DFT results

With r2SCAN+rVV10, we obtain for Pm-3m KZnF3(100) on P-42m AgIn5Se8(001) a work of separation of 0.52 J/m², a shortest distance across of 2.36 Å and an interface dipole of 0.77 eV.

With r2SCAN+rVV10, we obtain for the Ia-3 scandium oxide (100)/I4/mmm Ca4P2O(001) interface a work of separation of 1.73 J/m², a shortest distance across of 2.20 Å and an interface dipole of -1.13 eV.